DFT results

Compound & Case & Theory & Remark & Result \\
\hline
the reaction Al(N(CH3)2)Cl2* → AlCl2* + N(CH3)2* on Al-terminated Ni2Al3(10-11) & - & r²SCAN+rVV10//rev-vdW-DF2 & the same calculation in rev-vdW-DF2 missed its lab check & activation energy from the adsorbed reactant 1.19 eV; saddle-point energy with respect to the gaseous reactant -1.84 eV \\
the reaction AlCl3* → AlCl2* + Cl* on Al-terminated RuAl(100) precovered with 14.9 Al per nm² & 1.07 nm² cell & optB88-vdW//rev-vdW-DF2 & the same calculation in rev-vdW-DF2 missed its lab check on clean surfaces' barriers; the layer is metastable & activation energy from the adsorbed reactant 0.31 eV; saddle-point energy with respect to the gaseous reactant -1.28 eV \\
the reaction CH2C(CH2)NCHCH* → CH2C(CH2)N* + C2H2* on Ni/Si-terminated NiSi(010) (axes b < a < c) & - & optB88-vdW//rev-vdW-DF2 & the same calculation in rev-vdW-DF2 missed its lab check & activation energy from the adsorbed reactant 0.77 eV \\
dissociation of adsorbed CH$_{3}$CH(CH$_{3}$)OH into adsorbed CH$_{3}$CH(CH$_{3}$)O and H on Mo(110) at an EtCp precoverage of 2.3 nm⁻² & A = 1.75 nm² & rev-vdW-DF2 & this method missed its lab check on clean surfaces' barriers & activation energy from the adsorbed reactant 0.27 eV \\